H-terminated 4H-SiC(000$\bar{1}$) (one H per surface C), O atom (in OH; bonded to H, and to C of the surface) of reacted atomic O (turned into OH (with H from the slab, on C)), surface coverage 1.02 nm⁻² by HSE06 ΔSCF on r2SCAN+rVV10 geometries (remark: not checked against measurements; other products may be lower) -> oxygen 1s core-electron binding energy shift (ΔCEBE) from O bonded to 2 H in gaseous H$_{2}$O -3.88 eV
first transition state in the aqueous oxidation of the Si-H bond of Si(AsH2)(SiH3)(OH)-H (a cluster model of silicon with arsenic) by H2O2, 3 further explicit waters, etchant at 1 mol/L, multistep oxidation; at this point: Si-O forms and H transfer by B3LYP-D4/C-PCM -> Si(central)–H(leaving) bond length 1.488 angstrom, imag. freq. (abs. value) 364 1/cm, Si···O distance for the bond being formed 1.988 angstrom, angle between the forming bond and the leaving-group bond 85 degrees
surface reaction SiCl* + H* → HCl* + Si* on the Si-terminated Mo$_{5}$Si$_{3}$(110) surface by harmonic transition-state theory on RPBE//rev-vdW-DF2 -> log10(k$_{f}$/s⁻¹) at 200 °C, per site at unit coverages -8.7, log10(k$_{f}$/s⁻¹) at 300 °C, per site at unit coverages -4.8, log10(k$_{f}$/s⁻¹) at 400 °C, per site at unit coverages -2.0, log10 of the site-normalized backward rate constant in s⁻¹ at unit coverages, 300 °C 7.8
gaseous GaMe(OSiMe3), name: methyl(trimethylsiloxo)gallium by binary-encounter-Bethe (BEB) theory on Hartree-Fock orbitals with an ωB97M-V threshold (remark: not checked against measurements) -> total cross section for ionization by electron impact at 8 eV 0.0636 Å², total cross section for ionization by electron impact at 10 eV 0.347 Å², total cross section for ionization by electron impact at 12 eV 0.792 Å², total cross section for ionization by electron impact at 15 eV 2.20 Å², total cross section for ionization by electron impact at 20 eV 6.62 Å², total cross section for ionization by electron impact at 30 eV 12.7 Å²
CH$_{3}$C(CH)OH adsorbate on the Ni/Si-terminated NiSi(111) facet by rev-vdW-DF2 -> net charge of the adsorbed species by Bader analysis -1.77 e, work function shift on adsorption at 1 adsorbate per 1.16 nm² -0.52 eV, highest harmonic vibrational frequency of the adsorbate 3589 1/cm
a single Cu adatom on Si(100)-(2×1), with one NH2 and one H on each dimer, and every NH2 on the same side of the row, unreacted with the surface by r2SCAN+rVV10 (remark: this method missed its lab check; an atom lies within the surface) -> atomic binding energy to the surface, referenced to the atom in vacuum (positive if bound) 2.29 eV
gaseous CHF3, 10 Pa in N$_{2}$ carrier gas at 100 Pa by unimolecular rate theory on PBE0-D3(BJ) (remark: the same calculation in ωB97M-V missed its lab check on main-group rates) -> log10 of the total unimolecular decomposition rate constant in s⁻¹ at 100 °C, one-step channels -28.3, log10 of the total unimolecular decomposition rate constant in s⁻¹ at 200 °C, one-step channels -19.6, log10 of the total unimolecular decomposition rate constant in s⁻¹ at 300 °C, one-step channels -13.9, log10 of the total unimolecular decomposition rate constant in s⁻¹ at 400 °C, one-step channels -10.0, temperature giving a total first-order rate constant of 0.01 s⁻¹ for one-step unimolecular decomposition 800 °C
ZrCoP (Pnma), r2SCAN structure, axes b < a < c by GGA-PBEsol -> G/A (ballistic) across (001) 0.0640 ×10¹⁵ S/m², G/A (ballistic) across (100) 0.0503 ×10¹⁵ S/m², G/A (ballistic) across (010) 0.0774 ×10¹⁵ S/m², G/A (ballistic) across (110) 0.0724 ×10¹⁵ S/m², G/A (ballistic) across (101) 0.0605 ×10¹⁵ S/m², G/A (ballistic) across (011) 0.0753 ×10¹⁵ S/m²
free-standing (110) slab of cubic (Fm-3m) HfO$_{2}$ with 3 cation layers, bare slab, symmetry preserved by one-shot HSE06 on r2SCAN+rVV10 orbitals and geometries (remark: not checked against measurements; keeps its phase only while its symmetry is held) -> specific surface energy (mean of both faces) 1.84 J m⁻², E$_{rel}$ (reference: bulk monoclinic P21/c) 1614.7 meV per cation
the reaction cyclo[C(CHC)CHCHCHCH]* → CHCHCHC(CH)CHC* on Ru(0001) by harmonic transition-state theory on optB88-vdW//rev-vdW-DF2 (remark: the same calculation in rev-vdW-DF2 missed its lab check on barriers) -> log₁₀ of the forward rate constant k$_{f}$ (s⁻¹) at 200 °C 2.5, log₁₀ of the forward rate constant k$_{f}$ (s⁻¹) at 300 °C 4.2, log₁₀ of the forward rate constant k$_{f}$ (s⁻¹) at 400 °C 5.5, log₁₀ of the backward rate constant k$_{b}$ (s⁻¹) at 300 °C 7.6
tungstenite (WS$_{2}$) (P6$_{3}$/mmc, No. 194), defect pair of a nitrogen atom occupying a sulfur lattice site and a nitrogen atom occupying a sulfur lattice site, 2H polytype, at the measured lattice, charge 0, atom: N with 3 W at 2.01 to 2.02 Å, part of the defect by r²SCAN -> QTAIM atomic charge of N in the ground state -1.21 e
aqueous Ge(OH)$_{3}$-F + H$_{3}$PO$_{4}$ reaction (Ge-F cleavage), with 3 extra explicit water molecules and 1 M etchant, via an associative route by ωB97M-V/SMD//B3LYP-D4 (remark: this method missed its lab check) -> electronic energy of the reactant complex relative to the isolated reactants -55.3 kJ/mol, electronic energy of TS1 (Ge–O bond formation and 2 H transfers) relative to the separated reactants -33.9 kJ/mol, relative electronic energy of the adduct intermediate (separated reactants set to zero) -69.8 kJ/mol, ΔE(TS2, Ge–F cleavage + H transfer) vs. separated reactants -26.9 kJ/mol, electronic energy of the exit-channel complex relative to the separated-reactant asymptote -41.5 kJ/mol